Calculated properties

compound, symmetry, case, method, remark, result
hexagonal CsMgBr3, P6_3/mmc, "(11-20) surface, outermost layer Br, subsurface CsMgBr, from the bulk band edges", r2SCAN+rVV10, -, ionization potential 6.93 eV
orthorhombic Zr2Te, Pnma, "(001) surface, outermost layer Te, subsurface 2 Zr", DFT (r2SCAN), -, work function 3.66 eV
β-CdP2, -, "(101) surface, outermost layer CdP, subsurface P, from the bulk band edges", hybrid DFT (HSE06), -, ionization potential 5.51 eV
Sn7GeO16, Immm, -, DFT (r2SCAN), -, energy of formation -1.84 eV per atom
hexagonal Ba3Sr3As2P4, P-62m, "Ba vacancy diffusion, ion charge: 2, path: the easiest that leads in all three directions", r2SCAN+rVV10 on a learned potential's paths, -, migration barrier in all three directions by its own sites alone 3.14 eV
monoclinic Li4(O2)3, Cc, "(110) surface, outermost layer a half layer of Li, subsurface O", DFT (r2SCAN), -, work function 5.35 eV
MgO, -, "Zn_i migration, 2+ charge state", hybrid DFT (HSE06), -, migration barrier (in all three dimensions) 0.86 eV
monoclinic HfZrO4, Pc, "Si replacing Hf neighboring a native O interstitial, ordered alloy", DFT (r2SCAN), some electrons of Si_Hf–O_i(-4) may be the host's own; Si_Hf–O_i(-4) may not be converged, metastable transition level above valence band (-3/-4) 4.27 eV